When tetragonal SnGe [I-4m2] (uniaxial strain ∥ [110]: +1.2%) is calculated with SCAN, the density of states within about 0.2 eV of the Fermi energy is 0.444 states/eV per atom and the mean Fermi velocity ⟨vF⟩ is 12.60 10⁵ m/s. When monoclinic ZrTi3Si3Ge [Pm] is calculated with r2SCAN, the density of states within about 0.2 eV of the Fermi energy is 0.278 states/eV per atom. We ran RPBE on B1 AgF (remark: doubtful) and found that its density of states within about 0.2 eV of the Fermi energy is 0.107 states/eV per atom. When trigonal PtNiAl3 [P3m1] is calculated with LDA, the density of states within about 0.2 eV of the Fermi energy is 0.211 states/eV per atom.